Simulation summary

At the r²SCAN level, orthorhombic B<sub>8</sub>Sc<sub>3</sub>Ti (Cmmm, No. 65) shows a K<sub>0</sub> of 197 GPa.

At the r²SCAN level, B22P3SeS3 (P-3m1) shows a K<sub>0</sub> of 68 GPa.

According to r²SCAN, trigonal AlGeMo (P3<sub>2</sub>12, No. 153) has a K<sub>0</sub> of 176 GPa.

At the PBEsol level, orthorhombic Pb<sub>3</sub>Sn<sub>2</sub> (Cmcm, No. 63) shows a K<sub>0</sub> of 43 GPa.

At the r²SCAN level, CaO2 (Pa-3) shows a K<sub>0</sub> of 101 GPa.

According to r2SCAN+rVV10, cubic BiIn<sub>4</sub>Te<sub>3</sub> (Pm-3m, No. 221) has a K<sub>0</sub> of 50 GPa.

At the PBEsol level, tetragonal GeOsSi (P4mm, No. 99) shows a K<sub>0</sub> of 177 GPa.

At the r2SCAN+rVV10 level, rhombohedral Al<sub>3</sub>KP<sub>4</sub>Sn (R3m, No. 160) shows a K<sub>0</sub> of 62 GPa.